Simulation summary

[DFT-r2SCAN] rhombohedral Pb3 S3 Se2 Zn2 in R-3m, no. 166 (remark: without LO-TO splitting): ω_max(Γ) = 249 1/cm
[DFT-PBEsol] CdPbGeO4 in Pmc21: bulk modulus = 67 GPa